Simulation summary

| compound | symmetry | system | functional | remark | result |
|---|---|---|---|---|---|
| the gas-phase silylation BCl3 + Si2Cl6 → BCl2SiCl3 + SiCl4 | - | - | PW6B95-D3(BJ)//ωB97X-D3(BJ) | not checked against measurements | activation enthalpy at 298 K (from separated reactants, singlet path) 218.6 kJ/mol |
| gaseous C5F10O | - | name: perfluoro(3-methyl-2-butanone) | r²SCAN-D4//ωB97X-D3(BJ) | - | adiabatic ionization energy 10.69 eV |
| clean TiN(100) | - | surface N atom (bonded to 5 Ti, and to W of the adsorbate; level with the adsorbate-free surface's top heavy atom) beside intact adsorbed WF6, adsorbed at a surface density of 0.86 × 10¹⁴ per cm² | r²SCAN+rVV10 | - | shortest bond length N-Ti 2.05 Å; longest bond length N-Ti 2.24 Å; bond length N-W (to the adsorbate) 2.06 Å |
| amorphous In-Zn oxide (In:Zn = 1:1) | - | O atom (bonded to 3 In and 1 Zn at 1.96 to 2.32 Å), defect-free, quenched sample 3 | LAK on r²SCAN geometries | such values missed their lab check; a learned potential made the glass | quadrupole coupling C_Q of ¹⁷O 2.92 MHz |
| zinc-blende gallium antimonide | - | P on the Ga site (P_Ga) | DD-RSH-CAM | - | lowest stable charge 0.00 e |
| InGaZnO₄ (amorphous, low density, 5.24 g/cm³) | - | O atom (bonded to 1 Ga and 2 Zn; 3.36 Å from the defect) at an O vacancy holding two H (charge +2; as one H on metal and a hydroxyl; the missing O was bonded to 2 Ga and 1 Zn; nearest metals Ga at 1.7 Å, Ga at 1.9 Å, In at 4.0 Å, Ga at 4.0 Å and Zn at 4.2 Å) | HSE06 on r²SCAN geometries | such values missed their lab check; a learned potential made the glass | quadrupole coupling C_Q of ¹⁷O 4.29 MHz |
| w-indium nitride | - | Sn on the In site (Sn_In) | hybrid DFT (HSE06) | a further charge may be stable; this method missed its lab check | highest stable charge 1 e; lowest stable charge 0.00 e |
| *CH₃CH + *O → *CH₃C + *OH on W(110) | - | - | RPBE//rev-vdW-DF2 | not checked against measurements | reaction energy (each species adsorbed separately) 0.23 eV |
| 4H-silicon carbide | - | C–H defect pair (C_Si–Hᵢ), 4H polytype, charge 0, spin 1/2, on the hexagonal site of Si, about Cs symmetry, nucleus: C with 4 Si at 1.88 to 1.89 Å, 4.35 Å from the atom with the most spin, mean of 2 alike | DD-PBE0 on HSE06 geometries | - | isotropic ¹³C hyperfine coupling a 20.3 MHz; axial ¹³C hyperfine coupling b (A∥ = a + 2b) 1.68 MHz; net spin on the atom (in its Voronoi cell) 0.018 electrons |
| ordered Hf₀.₅Zr₀.₅O₂ | No. 7 | Ti interstitial (Tiᵢ), chemically ordered alloy, most stable configuration on the diffusion path | DFT (r2SCAN) | depends on the cell's size; a rival form or path lies close; not checked against measurements | relaxation volume (charge +2, Fermi level at the valence band top) 17.4 Å³; relaxation volume (charge +2, Fermi level at the conduction band bottom) 21.6 Å³ |
| LiPdIn₂ | No. 225 | - | RPBE + Boltzmann transport | the same calculation in r2SCAN missed its lab check | electron mean free path at 295 K, as ρλ over the phonon-limited resistivity 11.2 nm; current-weighted electron mean free path at 295 K 11.9 nm |
| conversion of adsorbed AlH(CH₃)₂ and adsorbed RhF₆ into adsorbed AlH(CH₃)₂F and adsorbed RhF₅ on Al/Rh-terminated RhAl(110) | - | - | harmonic transition-state theory on optB88-vdW//rev-vdW-DF2 | the same calculation in rev-vdW-DF2 missed its lab check on barriers; a pose with a barely broken bond is lower; only an estimate, as no saddle converged | log10 of the backward rate constant in s⁻¹ (300 °C, per site at unit coverages) -24.5 |
| individual Ru adatom at the Ir(111) B-step with triangular microfacets | - | - | transition-state theory on r²SCAN+rVV10 | this method missed its lab check on barriers; functionals disagree on its spin | rate per path of hopping along the step's foot (25 °C) 0.016 s⁻¹; rate per path of hopping along the step's foot (100 °C) 11 s⁻¹; rate per path of hopping along the step's foot (250 °C) 19000 s⁻¹; rate per path of hopping along the step's foot (400 °C) 1.2e+06 s⁻¹ |
| the aqueous equilibrium [FeCl(H2O)5]⁺ ⇌ [FeCl(OH)(H2O)4] + H⁺ | - | - | ωB97M-V/SMD//B3LYP-D4 with 12 explicit outer waters | this method missed its lab check; the method's mean absolute error on like measurements is 1.6 log units | pKa at 25 °C 7.9; standard Gibbs energy of reaction at 25 °C 45.0 kJ/mol |
| monoclinic hafnia | No. 14 | La–vacancy defect pair (La_Hf–V_O), 3-fold Hf-coordinated O site, mean distance 2.08 Å, total magnetic moment 1 μB for q = 0 and 0 μB for q = -1 | DFT (r2SCAN) | the host also self-traps holes; such values missed their lab check | emission width at 0 K (hole capture at charge -1) 0.47 eV |
| amorphous phase of In-Ga-Zn-O with 1:4:1 cation stoichiometry | - | O atom (bonded to 3 Ga; 3.26 Å from the defect) at interstitial H (charge -1; as a hydroxyl; nearest metals Ga at 2.4 Å, Ga at 2.5 Å, Ga at 2.9 Å, In at 3.1 Å and Ga at 3.3 Å) | LAK on r²SCAN geometries | such values missed their lab check; a learned potential made the glass; metals trap two of the electrons, and in HSE06 such forms are almost never as stable as charge +1 | quadrupole coupling C_Q of ¹⁷O 4.61 MHz |